{"formula": "orthorhombic barium hafnium zirconium telluride (Ba2HfZrTe6)", "sg": "Pmc21, no. 26", "xc": "HSE06", "theoretical smallest direct gap [eV]": 0.36}
{"formula": "rhombohedral La2Al3I12Br3", "sg": "R-3c, no. 167", "xc": "HSE06", "theoretical smallest direct gap [eV]": 3.93}